First-principles data

When monoclinic La<sub>4</sub>IBrCl<sub>4</sub> (space group Cm) is calculated with r2SCAN+rVV10, the density is 4.66 g/cm^3 and the cohesive energy E<sub>c</sub> is 4.57 eV atom⁻¹.

When beta-TeO<sub>3</sub> is calculated with HSE06 hybrid DFT, the calculated direct gap E<sub>g</sub>^dir is 2.95 eV.